DFT results

According to TASK, H interstitial near the amorphous Al2O3/amorphous SiO2 interface (3.6 Å into the amorphous SiO2 from interface 1, bonded to 1 O at charge +1, bonded to 1 Si at charge -1) (remark: one site in one model; shallow levels aren't counted; its depth differs with its charge) has a stable charge state at the a-Al2O3 VBM of 1 e and a thermodynamically stable charge state for EF at the a-Al2O3 CBM of -1 e.